Calculated properties

Formula; Theory; Valence offset (film less substrate) [eV]; Conduction offset (film less substrate) [eV]
cubic BaF2 (111) on an orthorhombic Ag3PS4 (010) substrate; r2SCAN+rVV10 with HSE06 band edges; -3.30; 3.24